Simulation summary

| Crystal | Symmetry | System | experimental value | Functional | Remark | Result |
|---|---|---|---|---|---|---|
| In2CO | P-4m2 | - | - | PET-OMat-S (machine-learned potential) | - | bulk modulus 96 GPa |
| AlCuPt2 | P4/mmm, tetragonal | - | - | DFT (PBEsol) | - | E_f -0.72 eV/atom |
| Mg4S2Se3Zn | Imm2, orthorhombic | (001) plane strained biaxially by +1.5%, remaining dimensions unchanged | - | HISS | - | theoretical bandgap 3.95 eV |
| Ta2B | R3m | - | - | MACE-MPA-0 (machine-learned potential) | doubtful: it relaxed to a cell whose proportions differ from the given one's by over 8% | lowest zone-centre optic mode frequency (negative when imaginary) 19.71 cm^-1 |
| Al2LaMg2Mn4Sc | C222, orthorhombic | - | - | DFT (LDA) | - | net spin moment 0.45 μB/atom |
| InSY2 | R-3m, rhombohedral | - | - | SOGGA | - | mean atomic volume 23.9 Å3/atom |
| Cd3Zn3S4Te2 | P3m1 | - | - | DFT (PBEsol) | - | second-order elastic constant C13 38.20 GPa; second-order elastic constant C33 104.2 GPa; second-order elastic constant C44 17.24 GPa; isotropic Poisson ratio (VRH) 0.339; polycrystalline P-wave velocity 4.113 km/s; transverse acoustic velocity vT in polycrystalline form 2.031 km/s |
| Co2MoTa | Pmmm, orthorhombic | - | - | DFT (r2SCAN) | - | intrinsic resistivity at 300 K 16.8 μΩ-cm |
| BrCsF2 | R-3m, rhombohedral | - | - | DFT (r2SCAN) | - | lowest zone-centre optic mode frequency (negative when imaginary) 51.81 cm^-1 |
| AuInSn2 | P4mm, tetragonal | - | - | DFT (PBEsol) | without LO-TO splitting | top zone-centre optical mode 113 cm^-1 |
| Al4GaN5 | R3m, rhombohedral | - | - | DFT (PBEsol) | - | transverse acoustic velocity vT in polycrystalline form 5.473 km/s; elastic Debye temperature θD 822.5 K |
| Ba2Ga3Si | P6/mmm, hexagonal | (11-20) plane strained biaxially by -3%, remaining dimensions unchanged | - | PET-OMat-S (machine-learned potential) | without LO-TO splitting | top zone-centre optical mode 318 cm^-1 |
| SnGeO2 | P4/nmm | +2% uniaxial strain along [100] | - | DFT (LDA) | - | energy relative to the unstrained structure 0.490 meV/atom; tension-positive uniaxial stress 0.581 GPa |
| GeNO2Y | Imma, orthorhombic | - | - | BEEF-vdW | - | mean atomic volume 11.2 Å3/atom |
| GaLaPd2 | R-3m, rhombohedral | - | - | DFT (r2SCAN) | - | intrinsic resistivity at 300 K 20.3 μΩ-cm |
| Ag2ZnAsS4 | I-42m | - | - | SG4 | - | N(E) within ~0.2 eV of EF 0.331 states/eV per atom |
| SrCuIn2Sn | I4mm | on the lattice of SrAgIn2Sn | - | hybrid DFT (HSE06) | - | N(E) within ~0.2 eV of EF 0.187 states/eV per atom |
| AgAuK2S2 | C2/m, monoclinic | - | - | DFT (r2SCAN) | - | volumetric mass density 4.021 g/cc; average nearest-neighbor distance ⟨dNN⟩ 2.608 angstrom; unit-cell edge length a 14.61 angstrom; lattice constant b 4.635 angstrom; cell length c 5.454 angstrom; interaxial angle β in the conventional cell 90.20 ° |
| MoTa7 | Cmmm, orthorhombic | -2.4% isotropic strain within the (010) plane | - | hybrid DFT (HSE06) | - | theoretical bandgap 0.00 eV |
| Sn2TiZr5 | I4/mmm, tetragonal | - | - | DFT (r2SCAN) | - | lowest zone-centre optic mode frequency (negative when imaginary) 44.03 cm^-1 |
| Cs3KSe2 | P-4m2, tetragonal | - | - | PET-OMAD-S (machine-learned potential) | - | mean atomic volume 45.0 Å3/atom |
| Sr2Ag2PAs | P-6m2 | at 3 GPa | - | r2SCAN0 | - | theoretical bandgap 1.66 eV |
| Mg2HgZn2Te5 | I-4m2 | at 1.5 GPa | - | DFT (r2SCAN) | - | lowest zone-centre optic mode frequency (negative when imaginary) 23.78 cm^-1; average high-frequency dielectric constant 7.152; directionally averaged long-wavelength refractive index 2.674 |
| AuCu3 | P63/mmc, hexagonal | - | AuCu3 (Pm-3m): resistivity 4 μΩ cm (atomically ordered) | DFT (r2SCAN) | - | intrinsic resistivity at 300 K 3.7 μΩ-cm |